DFT results

With DFT (r2SCAN), we obtain for the (100) face of ordered Hf₀.₂Zr₀.₈N (space group #87) (ZrN-terminated, with ZrN and HfN beneath) a γ_surf of 2.10 J/m^2.
Calculations on the (0001) face of Sm₂O₂Se (space group #164) (O-terminated, with Sm beneath) with DFT (r2SCAN) yield a γ_surf of 1.09 J/m^2.
With r2SCAN+U, we obtain for the (10-1) surface of Mn(PO4)F (space group P-1) (ending in O over PO) a γ_surf of 0.78 J/m^2.
Calculations on the (100) face of CuAgGa₄ (space group #123) (terminated by a half layer of AgGa₂, with CuGa₂ beneath) with DFT (r2SCAN) yield a γ_surf of 0.91 J/m^2.